Calculated properties

RPBE predicts that Ta self-diffusion along the Σ7 (321)[-111] symmetric tilt grain boundary in bcc Ta (remark: the same calculation in r2SCAN missed its lab check; metastable, as the host can rebuild around the defect; may depend on the cell's width) has a Ta SIA migration energy along [1-45] of 1.76 eV.